First-principles data

ωB97M-V/SMD//B3LYP-D4 predicts that the aqueous cleavage of the Si-H bond of Si-H at a corner of a ten-atom cage cut from silicon and capped with H, as on a (111) face (a cluster model of silicon) by F⁻ with NH4⁺ (associative mechanism, 3 additional explicit waters, preformed etchant complex at 1 mol/L) (remark: this method missed its lab check) has an E_elec(RC) rel. to isolated reactants of -28.6 kJ/mol, an electronic energy of the intermediate (IM, adduct) relative to the separated-reactant asymptote of -7.8 kJ/mol, a second-transition-state electronic energy ΔE measured from the isolated reactants (Si–H bond scission accompanied by H transfer) of 94.2 kJ/mol and a ΔE_elec of the product complex vs. separated reactants of -43.9 kJ/mol.

ωB97M-V/SMD//B3LYP-D4 predicts that the aqueous Si(OH)3-OSiH3 + HF2⁻ reaction (Si–O cleavage, SiO2 cluster model) (plus 6 explicit H2O, etchant conc. 1 M, proceeding associatively) (remark: this method missed its lab check) has an E_elec(RC) rel. to isolated reactants of -47.0 kJ/mol, a ΔE‡_el (separated reactants → TS1, Si-F bond formation) of -11.5 kJ/mol, an electronic energy of the intermediate (IM, adduct) relative to the separated-reactant asymptote of -41.8 kJ/mol, an electronic energy of TS2 (Si-O bond cleavage and H transfer) relative to the separated reactants of -22.1 kJ/mol and a ΔE_elec of the product complex vs. separated reactants of -52.3 kJ/mol.

ωB97M-V/SMD//B3LYP-D4 gives Si-Si back-bond oxidation of edge Si(OH)2-Si on an H-saturated Si10 cluster mimicking a (100) silicon face, by H2O2 and NH3 in water (3 extra explicit H2O, preassociated etchant at 1 mol/L, multistep oxidation) (remark: this method missed its lab check) an E_elec(RC) rel. to isolated reactants of -58.2 kJ/mol, a ΔE‡_el (separated reactants → TS1, Si-O bond formation) of -32.4 kJ/mol, an electronic energy of the intermediate (IM, adduct) relative to the separated-reactant asymptote of -54.1 kJ/mol, a ΔE_TS2 vs. isolated reactants, Si-O formation + Si-Si scission + O-O scission + H transfer of -31.3 kJ/mol and a ΔE_elec of the product complex vs. separated reactants of -575.1 kJ/mol.

ωB97M-V/SMD//B3LYP-D4 gives the aqueous cleavage of the Ge-Si bond of GeH2(SiH3)-SiH3 (a cluster model of SiGe) by HF2⁻ (1 further explicit water, etchant at 1 mol/L, direct path with no adduct) (remark: this method missed its lab check; with so few waters the separated reactants lie too high, so the etchant seems too reactive) an E_elec(RC) rel. to isolated reactants of -18.3 kJ/mol, an electronic energy of the transition state relative to the separated reactants (Si-F forms, Ge-F forms, Ge-Si breaks and H transfer) of 120.1 kJ/mol and a ΔE_elec of the product complex vs. separated reactants of -26.2 kJ/mol.